Computed values

- Cs3SbAsI9 [#156], neutral Cs monovacancy (site 2 of 3), 28-atom simulation cell: PBE+D3(BJ) (remark: doubtful) net spin moment of the cell 0.000 μB, largest spin moment on one atom 0.000 μB
- GaAlAsSb [R3m], neutral Al vacancy, under +0.8% of biaxial strain in the (0001) plane (on the ordered crystal's own axes), 28-atom cell: DFT (LDA) (remark: doubtful) net spin moment of the cell 0.002 μB, largest spin moment on one atom 0.001 μB
- NaTlO2 [#166], neutral Na monovacancy, 28-atom simulation cell: DFT-r2SCAN net spin moment of the cell 1 μB, largest spin moment on one atom 0.090 μB
- GeSiN2O [#8], Al incorporated on the Si sublattice, substitution level 1/6: WC net spin moment of the cell 0.986 μB, largest spin moment on one atom 0.232 μB